When Mg3Ta2O8 (space group R-3m) is calculated with r2SCAN, the ε(0) is 8.

When monoclinic InNaRb₂I₄ (space group P2/m, #10) (under biaxial strain of -1.5% in the (100) plane) is calculated with r2SCAN, the lattice parameter along the a axis is 8.789 Å, the lattice parameter b is 4.911 Å, the unit-cell edge length c is 8.582 Å, the density ρ is 3.861 g/cm3, the average distance from each atom to its closest neighbor is 3.439 Å and the shortest Rb–neighbor distance in the first coordination shell is 3.596 Å.

When hexagonal Ti₂ScB₆ (space group P6/mmm, #191) is calculated with PBEsol, the bulk elastic modulus is 242 GPa.

We ran optPBE-vdW on LaRhGe (space group P-6m2) (on the lattice of LaNiGe) and found that its density of electronic states g(E) within roughly 0.2 eV on either side of the Fermi level is 0.930 states/eV per atom and its mean Fermi speed is 3.432 10⁵ m/s.